DFT results

## cyclo[C(C(CH)(CH₃))CHCHC(CH₃)CHCH]_ad + O_ad → cyclo[C(C(CH)(CH₃))CHCHC(CH₂)CHCH]_ad + OH_ad on the (101̄1) surface of Ru
rev-vdW-DF2 results
remark: this method missed its lab check
activation barrier with respect to the separately adsorbed reactants: 1.11 eV

## reaction Hf(N(CH3)2)2(NH)* + H* → Hf(N(CH3)2)(NH)* + HN(CH3)2* on Hf/N-terminated HfN(100)
RPBE//rev-vdW-DF2 results
remark: the program warned about an electronic state; the saddle is only one stage's, and another may be higher; DFT didn't follow the whole path
activation barrier with respect to the separately adsorbed reactants: 2.06 eV

## the reaction MoCp2Cl2* + Al(CH3)3* → MoCp2Cl* + Al(CH3)3Cl* on Mo(110)
RPBE//rev-vdW-DF2 results
remark: the barrier may be far too high, as the path may not begin at the reactant's lowest pose; DFT didn't follow the whole path
activation barrier with respect to the separately adsorbed reactants: 0.82 eV

## elementary step cyclo[CCH(O)CH₂CH₂CCHCH₂CH]* + O* -> cyclo[CCH(O)CH₂CH₂CCHCHCH]* + OH* on the Rh(111) surface
rev-vdW-DF2 results
remark: this method missed its lab check
activation barrier with respect to the separately adsorbed reactants: 1.33 eV

## step in which adsorbed BH₃ and adsorbed F react to give adsorbed BH₂ and adsorbed HF on Ir(111)
rev-vdW-DF2 results
remark: this method missed its lab check
activation barrier with respect to the separately adsorbed reactants: 0.49 eV